Computed values

Calculations on YSi2NbO8 [I-4] with DFT-LDA (remark: doubtful: it includes the strain energy of another functional's geometry) yield a formation energy per atom of -3.27 eV atom⁻¹.
With MS1, we obtain for ordered CuInS0.5Te1.5 [C2] a formation energy per atom of -0.30 eV atom⁻¹.
With HSE06 hybrid DFT, we obtain for Ca2Na2SeTeF2 [P4mm] a formation energy per atom of -2.31 eV atom⁻¹.
With N12, we obtain for CuCoS2 [P21/m] a formation energy per atom of -0.29 eV atom⁻¹.
With r2SCAN-L, we obtain for ZrRuN [P4/nmm] a formation energy per atom of -1.10 eV atom⁻¹.
With LDA+SOC, we obtain for CdAl2S4 [I4/m] (remark: doubtful: it includes the strain energy of another functional's geometry) a formation energy per atom of -0.95 eV atom⁻¹.
With r2SCAN+D3(BJ)-ATM, we obtain for palmierite-type Sr3V2O8 a formation energy per atom of -3.16 eV atom⁻¹.
Calculations on Y2Rh3Si [R-3m] with r2SCAN+SOC yield a formation energy per atom of -1.01 eV atom⁻¹.
With mBEEF, we obtain for Hf2ZnN [R-3m] a formation energy per atom of -1.01 eV atom⁻¹.
With r2SCAN meta-GGA, we obtain for ZrNiAuAl [P-6m2] a formation energy per atom of -0.63 eV atom⁻¹.
Calculations on ZnPbP2 [I-42d] with r2SCAN meta-GGA yield a formation energy per atom of -0.09 eV atom⁻¹.
Calculations on Hf4WCr [P4/mmm] with DFT (PBEsol) yield a formation energy per atom of 0.15 eV atom⁻¹.
Calculations on TiSn2S4Se2 [P-3m1] with vdW-DF3-opt1 yield a formation energy per atom of -0.73 eV atom⁻¹.
With PET-OMAD-S (machine-learned potential), we obtain for RuRh7 [Fm-3m] a formation energy per atom of 0.02 eV atom⁻¹.
With DFT (PBEsol), we obtain for ordered Nb2Ge0.5Si0.5N [P-6m2] a formation energy per atom of -0.83 eV atom⁻¹.
Calculations on CaS2 [C2/c] with DFT-LDA yield a formation energy per atom of -1.55 eV atom⁻¹.
Calculations on Hf2ZrNb6Mo3 [Cmmm] with HSE06 hybrid DFT yield a formation energy per atom of 0.00 eV atom⁻¹.
Calculations on ordered In0.6Ga0.4P [I-4m2] with PET-OMAD-S (machine-learned potential) yield a formation energy per atom of -0.26 eV atom⁻¹.
Calculations on Au7Pt [Fm-3m] with MS2 yield a formation energy per atom of 0.01 eV atom⁻¹.
Calculations on BaSr2Cu3O6 [C2/m] with HSE06 hybrid DFT yield a formation energy per atom of -1.61 eV atom⁻¹.
Calculations on ScMoV4 [F-43m] with PET-OMAD-S (machine-learned potential) yield a formation energy per atom of 0.08 eV atom⁻¹.
Calculations on YScGa2O4Se2 [I4mm] with DFT (PBEsol) yield a formation energy per atom of -2.25 eV atom⁻¹.
With r2SCAN meta-GGA, we obtain for Mn2FeB2 [Cmmm] a formation energy per atom of -0.32 eV atom⁻¹.
With rVV10, we obtain for Ta5VC6 [P-3m1] (remark: doubtful: it includes the strain energy of another functional's geometry) a formation energy per atom of -0.51 eV atom⁻¹.